DFT results

1. aqueous cleavage of the Si-O bond of Si(CH3)3-OSi(OH)3 (a cluster model of a silylated oxide or low-k film) by water (helped by ethylenediamine), extra explicit waters: 3, etchant: 1 M, mechanism: associative: B3LYP-D4/C-PCM (remark: this method missed its lab check) Gibbs free energy at 25 °C of the upper point relative to the lower point (points taken from the ωB97M-V barrier) 82.1 kJ/mol